Computed values

According to r²SCAN+D3(BJ)-ATM, La2YAl3O9 (space group P-3m1) has a hole mass (harmonic mean over directions) of 0.858 m_e, a shear modulus (Hill average) of 145.8 GPa, a Young's modulus (Hill average) of 357.7 GPa, an elastic constant C11 of 430.4 GPa and an elastic constant C12 of 121.2 GPa. At the DFT (PBEsol) level, Y3Si6N11 (space group P4bm) ((110) in-plane biaxial strain of -0.75%) shows a hole mass (harmonic mean over directions) of 1.536 m_e, an energy relative to the unstrained cell of 1.558 meV/atom and a mean in-plane stress, positive in tension of -2.657 GPa. According to DFT-LDA, InBN2 (space group R3m) has a hole mass (harmonic mean over directions) of 0.384 m_e. According to PBE+D3(BJ), ZnPb3O4 (space group I4mm) (remark: doubtful) has a hole mass (harmonic mean over directions) of 1.151 m_e. According to DFT (PBEsol), BaSrCa2Sn2 (space group Pmn21) (+1.8% shear strain between [001] and [100]) (remark: doubtful: the gap is so narrow that the bands may be inverted) has a hole mass (harmonic mean over directions) of 0.319 m_e. According to GFN1-xTB (tight binding), ordered AgBr0.5I0.5 (space group C2/m) has a hole mass (harmonic mean over directions) of 0.495 m_e. According to r2SCAN meta-GGA, CdZnHf4O10 (space group Amm2) (remark: doubtful) has a hole mass (harmonic mean over directions) of 2.418 m_e. According to r2SCAN meta-GGA, LaBiAl2O6 (space group P4_2/mcm) (16 GPa) has a hole mass (harmonic mean over directions) of 0.746 m_e. According to rev-vdW-DF2, GeBi2Sb2S7 (space group P-3m1) has a hole mass (harmonic mean over directions) of 0.401 m_e. According to revPBE, ordered Sn0.2Ge0.8Se (space group R3m) has a hole mass (harmonic mean over directions) of 0.580 m_e. According to r²SCAN+D3(BJ), Rb2AgSbCl6 (space group Fm-3m) (-2.4% biaxial strain in the (111) plane) has a hole mass (harmonic mean over directions) of 0.373 m_e. At the DFT (PBEsol) level, YGaO3 (space group R-3) (R-3 order with 43% unlike pairs) (remark: doubtful) shows a hole mass (harmonic mean over directions) of 3.519 m_e.